compound, space group, case, measured, functional, remark, result
Pt2Ni3Al5, C2/m, -1.5% biaxial strain in the (001) plane, -, MGGAC, -, DOS near E_F (about ±0.2 eV) 0.362 states/eV per atom
Mo₄Nb₂W, No. 160, -, -, PET-OMAD-S (machine-learned potential), -, G_VRH 28.10 GPa; polycrystalline Young's modulus (Hill) 80.85 GPa; elastic stiffness coefficient c11 308.1 GPa; elastic stiffness coefficient c12 158.7 GPa; elastic stiffness coefficient c13 171.0 GPa; elastic stiffness coefficient c33 370.8 GPa
In3VO7, R3m, -2% biaxial strain in the (0001) plane, -, HSE06, -, theoretical smallest valence-to-conduction band gap at the same k-point 4.396 eV; E_strained − E_unstrained 3.634 meV atom⁻¹; mean biaxial stress (tension positive) -1.724 GPa
Pb₄CdS₅, No. 139, on the lattice of CdPb4Se5, -, HSE06, -, average electron effective mass 0.28 m_0
Ru₂PtNiBa₂Ge₄, No. 115, -, -, HSE06, -, DOS near E_F (about ±0.2 eV) 0.209 states/eV per atom
Pt₂YGe₂, No. 129, -, -, HSE06, doubtful: it includes the strain energy of another functional's geometry, E_f -1.02 eV per atom
In₂S₂Te, No. 71, -, -, r²SCAN, -, DOS near E_F (about ±0.2 eV) 0.212 states/eV per atom
SnIn₃Cu₁₂, No. 123, -, -, PBEsol, -, lowest optical phonon frequency at Γ (imaginary shown as negative) 56.09 cm^-1
Ti2Ta2Nb2C3, C2/m, -1.5% uniaxial strain along [100], -, SevenNet-0 (machine-learned potential), -, average volume per atom 13.9 Å³ per atom
PbCaTl₂Br₆, No. 225, -, -, B3LYP, -, average volume per atom 41.0 Å³ per atom
Nb₃B₂, No. 127, -1.2% biaxial strain in the (001) plane, "unstrained Nb3B2 (U3Si2 type, P4/mbm): a = 6.185, c = 3.281 Å; unstrained Nb3B2 (tetragonal, P4/mbm): density = 7.95 g/cm³ (theoretical density)", r²SCAN, -, cell length a 6.131 angstrom; unit-cell edge length c 3.314 angstrom; volumetric mass density 8.005 g/cc; average nearest-neighbor distance 2.211 angstrom; minimum first-shell distance around Nb 2.446 angstrom; longest Nb bond length in the first coordination shell 2.798 angstrom
VAu2, Cmcm, -1% biaxial strain in the (001) plane, -, PBEsol, -, net magnetic moment μ 0.00 μ_B/atom
TiHf₃O₈, No. 65, -, -, r²SCAN, -, average electron effective mass 1.51 m_0
Cu₄Cl₂IBr, No. 82, -, -, AM05, -, average electron effective mass 0.18 m_0
LuAl2CNO, R-3m, -, -, r²SCAN, -, volumetric mass density 6.339 g/cc; average nearest-neighbor distance 1.986 angstrom; cell length a 3.307 angstrom; unit-cell edge length c 44.98 angstrom; ⟨d⟩ from the Lu site to its 6 NNs 2.335 angstrom
C40 VSi2, P6222, +0.5% biaxial strain in the (11-20) plane, "unstrained VSi2 (P6222): band gap = 0 eV (a metal, no gap)", r²SCAN, -, theoretical band gap E_g 0.00 eV
Zr4TiMg5, P4/mmm, -1% biaxial strain in the (001) plane, -, r²SCAN, -, average volume per atom 21.1 Å³ per atom
pyrochlore Zr₂Lu₂O₇, -, -, -, PBEsol, -, theoretical smallest valence-to-conduction band gap at the same k-point 2.262 eV
scheelite VLuO₄, -, +0.8% biaxial strain in the (001) plane, -, r²SCAN, -, E_strained − E_unstrained 1.162 meV atom⁻¹; mean biaxial stress (tension positive) 2.506 GPa
CaMgPH, R-3m, -, -, TPSS, -, average volume per atom 18.6 Å³ per atom
Y2PdAu3Ga4, P-4m2, on the lattice of Y2PdCu3Ga4, -, r²SCAN, doubtful: the result may have an error that comes from the set-up or the analysis, bulk modulus B 151 GPa
SbInF₆, No. 148, -, -, LDA, doubtful: it relaxed to a cell whose proportions differ from the given one's by over 8%, average volume per atom 13.8 Å³ per atom
HfN, No. 189, +3% biaxial strain in the (0001) plane, -, r²SCAN, -, strain along the (0001) plane normal -1.386 %
GaFePdHf, No. 119, -, -, r²SCAN, -, net magnetic moment μ 0.00 μ_B/atom